DFT results

According to optB88-vdW//rev-vdW-DF2, the reaction Ru(EtCp)2* → Ru(cyclo[C(CHCH3)CHCHCHCH])(EtCp)* + H* on Ru(0001) precovered with 5.0 O per nm² (1.59 nm² cell) (remark: the same calculation in rev-vdW-DF2 missed its lab check on clean surfaces' barriers; the barrier may be too high, as the path starts above the reactants' lowest state) has an activation energy (Ea) relative to the adsorbed reactant state of 0.81 eV and a change in transition-state energy from the clean surface, with both energies relative to the gas of 0.26 eV.